Simulation summary

PBE run on Ti2InC (space group P63/mmc), (11-20) surface, 4.7 Å film (remark: doubtful: it includes the strain energy of another functional's geometry) finished: surface energy σ = 2.24 J/m^2
PBE run on ZrWN2 (space group P-6m2), (11-20) surface, 7.3 Å film (remark: doubtful: it includes the strain energy of another functional's geometry) finished: surface energy σ = 0.94 J/m^2